DFT results

At the PET-OMat-S (machine-learned potential) level, CrMoC2 [P4/mmm] shows a formation energy from the elements of 0.13 eV/atom.
According to DFT (PBE), PdPBr [P2₁2₁2₁] (-1.5% biaxial strain parallel to (100)) (remark: doubtful: the gap is so narrow that the bands may be crossed or inverted) has a calculated band gap of 0.11 eV.
According to DFT (PBE), Pb₂Zn₂TeSe₃ [Fmm2] has a crystallographic density Dx of 5.795 g cm⁻³, a mean nearest-neighbour distance of 2.648 Å, a unit-cell edge length a of 8.558 Å, a cell parameter along the b axis of 8.927 Å, a lattice parameter c of 13.65 Å and a Pb-site bond length averaged over the 4 nearest neighbours of 3.011 Å.
According to optB88-vdW, HfW₃S₄O₄ [Cmmm] has a density of states within about 0.4 eV of the Fermi energy of 0.402 states/eV per atom.